DFT results

r2SCAN gives LaMgPd$_{4}$Sn$_{2}$ (space group R$\bar{3}$m) a mean atoms-in-molecules (AIM) charge on La of 1.60 e, a mean atoms-in-molecules (AIM) charge on Mg of 1.61 e, a mean atoms-in-molecules (AIM) charge on Pd of -0.94 e and a mean atoms-in-molecules (AIM) charge on Sn of 0.28 e.